{"compound": "Er-substituted wurtzite AlN (25% cation-site substitution)", "system": "fully relaxed, single Al36Er12N48 SQS", "method": "LDA", "clamped static relative permittivity perpendicular to the c axis": 9.73, "static relative permittivity εr along c at constant strain": 12.41}
{"compound": "a-InGaZnO (In:Ga:Zn = 1:4:1)", "system": "Ga atom (bonded to 4 O; 3.34 Å from the defect) at an O vacancy (charge +2; the missing O was bonded to 1 In and 2 Ga; nearest metals Ga at 2.4 Å, In at 2.5 Å, Ga at 2.9 Å, Ga at 2.9 Å and Ga at 3.3 Å)", "method": "HSE06 on r2SCAN geometries", "remark": "such values missed their lab check; a learned potential made the glass; the sign means little, as η is near 1", "⁷¹Ga QCC (C_Q) [MHz]": -18.7}
{"compound": "Al(CH3)2* + Ti(CH3)Cl3* -> Al(CH3)2Cl* + Ti(CH3)Cl2* on γ-TiAl(110) with Al termination", "method": "harmonic transition-state theory on rev-vdW-DF2", "remark": "this method missed its lab check on barriers; only an estimate, as no saddle converged", "log10(kf/s⁻¹) at 200 °C, per site at unit coverages": 7.6, "log10(kf/s⁻¹) at 300 °C, per site at unit coverages": 8.4, "log10(kf/s⁻¹) at 400 °C, per site at unit coverages": 8.9, "log10 of the reverse rate constant in s⁻¹ at 300 °C, per site at unit coverages": 9.5}
{"compound": "gaseous tetramethoxohafnium (Hf(OMe)4)", "system": "Hf atom (bonded to 4 O), free molecule", "method": "r2SCAN on r2SCAN+rVV10 geometries", "initial-state Bader charge of Hf (no core hole) [e]": 2.57, "Bader charge of Hf with the core hole (hole charge included) [e]": 2.72}
{"compound": "isolated Ru adatom at the A step of stepped Ru(0001), the step having a square microfacet and Sn in every third edge site", "method": "transition-state theory on PBEsol", "remark": "the same calculation in r2SCAN+rVV10 missed its lab check on barriers; the adatom is metastable, as it's lower once it enters or rearranges the surface; functionals disagree on its spin; the added element's arrangement is assumed", "terrace hopping rate per path at 25 °C [s⁻¹]": 0.074, "terrace hopping rate per path at 100 °C [s⁻¹]": 41, "terrace hopping rate per path at 250 °C [s⁻¹]": 55000, "terrace hopping rate per path at 400 °C [s⁻¹]": 3e+06}
{"compound": "Al7BN8", "space_group": "Cm", "system": "interstitial O, an ordered alloy", "method": "DD-RSH-CAM", "remark": "a lower state may be missing; the guest may have taken a host atom's site; this method missed its lab check on levels", "ZPL of the conduction-band-to-defect transition (initial charge state +1) [eV]": 3.48, "relaxation energy for electron capture in charge state +1 [eV]": 1.38, "mean energy of the phonons coupled to electron capture by a center of charge +1 [meV]": 94, "lower bound on the HR factor for electron capture at charge +1": 14.6, "classical barrier for nonradiative electron capture in the +1 charge state [eV]": 0.80, "emission maximum assuming radiative electron capture by a center of charge +1 [eV]": 2.10}
{"compound": "AlN(0001) with 0.75 ML NH2 and 0.25 ML NH3 on the top-layer Al atoms", "system": "band of the Al-N stretch of NH2 bonded to Al (mixed with the motion of the slab's own bonds; wag of NH2 bonded to Al; the lower in wavenumber of 2 such; 11 modes per cell), computational cell 1.0 nm² in area", "method": "PBEsol", "remark": "the slab has an unscreened polarization field", "mean bond length ⟨r⟩ of the stretching bonds [Å]": 1.868}
{"compound": "neutral Ne atom interacting with a neutral Au atom in vacuum", "system": "lowest electronic state found, positive when Au carries the partial positive charge", "method": "scalar-relativistic r2SCAN", "permanent dipole moment (PDM) at R = 0.6 Å [D]": -0.66, "permanent dipole moment (PDM) at R = 0.7 Å [D]": -1.81, "permanent dipole moment (PDM) at R = 0.8 Å [D]": -2.68, "permanent dipole moment (PDM) at R = 0.9 Å [D]": -2.37, "permanent dipole moment (PDM) at R = 1 Å [D]": -1.81, "permanent dipole moment (PDM) at R = 1.1 Å [D]": -1.50}
{"compound": "gas-phase reaction AlF → Al + F", "method": "a collision-limit estimate on ωB97M-V//PBE0-D3(BJ) with Lindemann falloff", "remark": "not checked against measurements", "upper-limit log10 k (k in s⁻¹) at 300 °C with 100 Pa of N2 as bath gas": -54.7}
{"compound": "F on O's site in amorphous InGaZnO4 of low density (5.24 g/cm³)", "system": "at an O site originally bonded to Ga at 1.86 Å, Ga at 1.88 Å, Zn at 2.04 Å", "method": "HSE06", "remark": "a learned potential made the glass; not checked against measurements; one site in one model", "(1+/1−) thermodynamic transition level below the conduction band edge [eV]": -0.68}
{"compound": "the gas-phase dissociation AcOMe⁺ → CH3OCO + CH3⁺", "system": "parent molecule: methyl acetate", "method": "ωB97M-V//ωB97X-D3(BJ)", "remark": "not checked against measurements", "E_diss at 0 K [eV]": 3.74}
{"compound": "gas-phase dissociative ionization e⁻ + ZnMe(CH2Ph) → ZnMe + CH2Ph⁺ + 2 e⁻", "method": "ωB97M-V//ωB97X-D3(BJ)", "remark": "not checked against measurements", "0 K thermochemical limit for the reaction [eV]": 9.80}